Simulation summary

gas-phase ion-pair formation e⁻ + Zr(NMe2)3(OSiH3) → Zr(NMe2)2(OSiH3)⁺ + NMe2⁻ + e⁻; PBE0-D3(BJ)//ωB97X-D3(BJ) (remark: not checked against measurements); thermochemical threshold Eth(0 K): 8.82 eV
gas-phase dissociative electron attachment e⁻ + NbO(OH)(OiPr)2 → Nb(OH)(OiPr)2 + O⁻; PBE0-D3(BJ)//ωB97X-D3(BJ) (remark: not checked against measurements; a ground state's spin is unsure); thermochemical threshold Eth(0 K): 6.37 eV
gas-phase ion-pair formation e⁻ + YCl3(PMe3) → YCl2(PMe3)⁺ + Cl⁻ + e⁻; ωB97M-V//ωB97X-D3(BJ) (remark: not checked against measurements); thermochemical threshold Eth(0 K): 7.41 eV
gas-phase dissociative electron attachment e⁻ + Fe(C6H6)(C4H6) → Fe(C6H6)⁻ + 1,3-C4H6, ligand: butadiene; ωB97M-V//ωB97X-D3(BJ) (remark: not checked against measurements; the double hybrid and the other functionals disagree; a ground state's spin is unsure; spin-contaminated); thermochemical threshold Eth(0 K): 1.87 eV
WCl5⁻ + NH2 channel of dissociative attachment to WCl5(NH2) in the gas phase; CCSD(T)//ωB97X-D3(BJ) (remark: not checked against measurements; some of this molecule's thresholds have a large triples correction); thermochemical threshold Eth(0 K): -1.11 eV
gas-phase ion-pair formation e⁻ + MnCp(CO)2(PH3) → MnCp(CO)(PH3)⁻ + CO⁺ + e⁻; ωB97M-V//ωB97X-D3(BJ) (remark: not checked against measurements; the double hybrid and the other functionals disagree); thermochemical threshold Eth(0 K): 15.43 eV
gas-phase dissociative ionization e⁻ + Hf(OMe)4(py) → Hf(OMe)4 + pyridine⁺ + 2 e⁻, py: pyridine; PBE0-D3(BJ)//ωB97X-D3(BJ) (remark: not checked against measurements); thermochemical threshold Eth(0 K): 9.56 eV
the gas-phase ion-pair formation e⁻ + ScCp2(SiH3) → ScCp2⁺ + SiH3⁻ + e⁻; PBE0-D3(BJ)//ωB97X-D3(BJ) (remark: not checked against measurements); thermochemical threshold Eth(0 K): 6.26 eV
gas-phase dissociative electron capture by [CoCl2(thf)] producing [CoCl2]⁻ and neutral tetrahydrofuran, thf: tetrahydrofuran; PBE0-D3(BJ)//ωB97X-D3(BJ) (remark: not checked against measurements); thermochemical threshold Eth(0 K): -1.44 eV
gas-phase dissociative electron attachment e⁻ + Htriaz → (CH3)2CHNN⁻ (as loosely held pieces) + NHiPr, parent molecule: 1,3-diisopropyltriazene; CCSD(T)//ωB97X-D3(BJ) (remark: not checked against measurements); thermochemical threshold Eth(0 K): 1.20 eV
gas-phase dissociative electron attachment e⁻ + SbCl2(OSiMe3) → SbCl2 + OSiMe3⁻; PBE0-D3(BJ)//ωB97X-D3(BJ) (remark: not checked against measurements); thermochemical threshold Eth(0 K): 0.99 eV
the gas-phase dissociative electron attachment e⁻ + BMe2(SiMe3) → BMe(SiMe3) + CH3⁻; ωB97M-V//ωB97X-D3(BJ) (remark: not checked against measurements); thermochemical threshold Eth(0 K): 4.24 eV
gas-phase ion-pair formation e⁻ + BCl2(iPr-amd) → BCl(iPr-amd)⁺ + Cl⁻ + e⁻, iPr-amd: N,N'-diisopropylacetamidinato; B2GP-PLYP-D3(BJ)//ωB97X-D3(BJ) (remark: not checked against measurements); thermochemical threshold Eth(0 K): 6.12 eV
gas-phase dissociative ionization e⁻ + SiBr(NMe2) → SiBr + NMe2⁺ (rearranged) + 2 e⁻; PBE0-D3(BJ)//ωB97X-D3(BJ) (remark: not checked against measurements); thermochemical threshold Eth(0 K): 9.74 eV
gas-phase dissociative ionization e⁻ + AlCl2(dmp) → AlCl(dmp)⁺ + Cl + 2 e⁻, dmp: 3-dimethylaminopropyl; CCSD(T)//ωB97X-D3(BJ) (remark: not checked against measurements); thermochemical threshold Eth(0 K): 10.71 eV
gas-phase ion-pair formation e⁻ + Co(CO)(NO)(py) → Co(NO)(py)⁻ (rearranged) + CO⁺ + e⁻, py: pyridine; ωB97M-V//ωB97X-D3(BJ) (remark: not checked against measurements; spin-contaminated); thermochemical threshold Eth(0 K): 14.67 eV
gas-phase dissociative electron attachment e⁻ + CoF(iPr-amd) → CoF + iPr-amd⁻, iPr-amd: N,N'-diisopropylacetamidinato; PBE0-D3(BJ)//ωB97X-D3(BJ) (remark: not checked against measurements; a ground state's spin is unsure); thermochemical threshold Eth(0 K): 2.27 eV
the gas-phase dissociative ionization e⁻ + ReO2(NMe2) → ReO2 + NMe2⁺ (rearranged) + 2 e⁻; PBE0-D3(BJ)//ωB97X-D3(BJ) (remark: not checked against measurements); thermochemical threshold Eth(0 K): 10.21 eV
gas-phase dissociative electron attachment e⁻ + GeMe3(dmp) → GeMe3 + dmp⁻, dmp: 3-dimethylaminopropyl; B2GP-PLYP-D3(BJ)//ωB97X-D3(BJ) (remark: not checked against measurements); thermochemical threshold Eth(0 K): 3.39 eV
the gas-phase dissociative electron attachment e⁻ + TaCl5(OH2) → TaCl4(OH2)⁻ + Cl; CCSD(T)//ωB97X-D3(BJ) (remark: not checked against measurements); thermochemical threshold Eth(0 K): 1.99 eV
gas-phase dissociative electron attachment e⁻ + Cu(acac)(C2Me2) → Cu(C2Me2)⁻ (as loosely held pieces) + acac, C2Me2: 2-butyne, acac: acetylacetonato; PBE0-D3(BJ)//ωB97X-D3(BJ) (remark: not checked against measurements); thermochemical threshold Eth(0 K): 3.67 eV
the gas-phase ion-pair formation e⁻ + AsMe2(tBu) → AsMe(tBu)⁺ + CH3⁻ + e⁻; B2GP-PLYP-D3(BJ)//ωB97X-D3(BJ) (remark: not checked against measurements); thermochemical threshold Eth(0 K): 10.07 eV
gas-phase dissociative electron attachment e⁻ + Zr(NMe2)3(SMe) → Zr(NMe2)3 + SMe⁻; ωB97M-V//ωB97X-D3(BJ) (remark: not checked against measurements); thermochemical threshold Eth(0 K): 2.05 eV
the gas-phase dissociative ionization e⁻ + WF5(SMe) → WF5 + SMe⁺ (rearranged) + 2 e⁻; r2SCAN-D4//ωB97X-D3(BJ) (remark: not checked against measurements); thermochemical threshold Eth(0 K): 10.63 eV
electron-impact appearance of py⁺ from gaseous YCl3(py), with neutral YCl3 and 2 e⁻ as co-products, py: pyridine; B2GP-PLYP-D3(BJ)//ωB97X-D3(BJ) (remark: not checked against measurements); thermochemical threshold Eth(0 K): 10.88 eV
gas-phase dissociative ionization e⁻ + TeMe(SMe) → TeMe + SMe⁺ (rearranged) + 2 e⁻; ωB97M-V//ωB97X-D3(BJ) (remark: not checked against measurements); thermochemical threshold Eth(0 K): 9.95 eV
gas-phase dissociative ionization e⁻ + MoCp(OMe) → MoCp + OCH3⁺ (rearranged) + 2 e⁻; CCSD(T)//ωB97X-D3(BJ) (remark: not checked against measurements); thermochemical threshold Eth(0 K): 12.23 eV
the gas-phase ion-pair formation e⁻ + GaMe2(iPr-amd) → GaMe(iPr-amd)⁺ + CH3⁻ + e⁻, iPr-amd: N,N'-diisopropylacetamidinato; PBE0-D3(BJ)//ωB97X-D3(BJ) (remark: not checked against measurements); thermochemical threshold Eth(0 K): 8.29 eV
gas-phase dissociative electron attachment e⁻ + Ni(OH)(dmamp) → Ni(dmamp)⁻ + OH, dmamp: 1-dimethylamino-2-methyl-2-propoxo; ωB97M-V//ωB97X-D3(BJ) (remark: not checked against measurements; a ground state's spin is unsure); thermochemical threshold Eth(0 K): 3.89 eV
gas-phase dissociative ionization e⁻ + CrO2(OiPr)2 → CrO(OiPr)2⁺ + O + 2 e⁻; r2SCAN-D4//ωB97X-D3(BJ) (remark: not checked against measurements; the double hybrid and the other functionals disagree); thermochemical threshold Eth(0 K): 12.82 eV
gas-phase dissociative ionization e⁻ + YCl2(NHtBu) → YCl2⁺ + NHtBu + 2 e⁻; CCSD(T)//ωB97X-D3(BJ) (remark: not checked against measurements); thermochemical threshold Eth(0 K): 10.83 eV
gas-phase dissociative electron attachment e⁻ + Hf(OMe)4(SMe2) → Hf(OMe)3(SMe2) + OCH3⁻; PBE0-D3(BJ)//ωB97X-D3(BJ) (remark: not checked against measurements); thermochemical threshold Eth(0 K): 3.48 eV